Crystal; Symmetry; Case; Method; Remark; Result
trigonal RbNaZnF6; P312; -; PET-MAD-S 1.6 (machine-learned potential); without LO-TO splitting; highest zone-center phonon frequency 480 cm⁻¹
rock-salt InP; Fm-3m; +1% biaxial strain in the (110) plane; GFN1-xTB (tight binding); -; "energy relative to the unstrained cell 2.392 meV/atom; mean in-plane stress, positive in tension 1.767 GPa"
La3O2S; P-3m1; on the lattice of La3N2S; DFT-PBEsol; -; resistivity at 300 K 30 μΩ cm
monoclinic MgCd5S6; Cm; biaxial ε_∥ = -3.6%, (010) plane; WC; -; "energy relative to the unstrained cell 16.41 meV/atom; mean in-plane stress, positive in tension -2.868 GPa"
NbRu3Si4; R3; -; DFT-r2SCAN; -; volume 14 Å³ per atom
orthorhombic TiNbMo6; Amm2; -; DFT-r2SCAN; -; density of states within about 0.2 eV of the Fermi level 0.557 states/eV per atom
orthorhombic TiNbZn; Imm2; -; DFT-r2SCAN; -; "electron-phonon coupling constant λ 0.377; electrons' mean free path at 300 K 5.157 nm"
monoclinic Ba4Au2AsP; P2/m; -; DFT-PBEsol; -; "lowest optical phonon at the zone centre (negative if imaginary) 21.91 cm⁻¹; mean lattice thermal conductivity at 300 K 1.105 W/(m K); mean lattice thermal conductivity at 300 K with a single isotope of each element 1.106 W/(m K)"